Calculated properties

Calculations on In<sub>3</sub>Au<sub>2</sub>Ca<sub>2</sub> (C2/m, no. 12) with r2SCAN yield a zz component of the Au electric-field-gradient tensor in its principal axis system of -6.89 ×10²¹ V/m² and an Au quadrupolar asymmetry parameter η<sub>Q</sub> of 0.98.
Calculations on the monoclinic Al<sub>2</sub>O<sub>3</sub> (100)/Pb<sub>2</sub>ZrTiO<sub>6</sub> (110) [perovskite (100)] heterojunction with r2SCAN+rVV10 with HSE06 band edges (remark: this method missed its lab check) yield a conduction-band edge of Al<sub>2</sub>O<sub>3</sub> above that of Pb<sub>2</sub>ZrTiO<sub>6</sub> of 2.76 eV.
Calculations on CoScP (Pnma, no. 62) with r2SCAN+SOC yield a magnetic anisotropy energy density of 0.036 MJ/m³ and a magnetic anisotropy field H<sub>K</sub> of 0.36 T.
Calculations on Ag2AuSiTe4 (I-42m) with r2SCAN+rVV10 yield a zz component of the Au electric-field-gradient tensor in its principal axis system of 8.05 ×10²¹ V/m², an Au quadrupolar asymmetry parameter η<sub>Q</sub> of 0.00, a modulus of the gold nuclear quadrupole coupling e²Qq/h of 106 MHz and a highest Au NQR frequency of 53.2 MHz.
With r2SCAN with HSE06 band edges, we obtain for Al on Ge's site in alpha-quartz GeO2 (P3121) (in the growth that favours it most) a formation energy for E<sub>F</sub> in the middle of the band gap of 1.69 eV.
Calculations on AlAuBaGe<sub>2</sub> (I4mm, no. 107) with r2SCAN yield a modulus of the gold nuclear quadrupole coupling e²Qq/h of 95.9 MHz and a highest Au NQR frequency of 47.9 MHz.
With r2SCAN+SOC, we obtain for CrAl<sub>3</sub>S<sub>6</sub> (R3, no. 146) an orbital magnetic moment of chromium with spins along [−0.10 1 −0.08] of -0.015 μB and an orbital magnetic moment of chromium with spins along [1 0.93 0.61] of -0.014 μB.
With HSE06, we obtain for the Al 2p3/2 XPS peak of Al<sub>8</sub>Mo<sub>3</sub> (C2/m, no. 12) a binding energy E<sub>B</sub> (E<sub>F</sub> = 0) of 72.33 eV.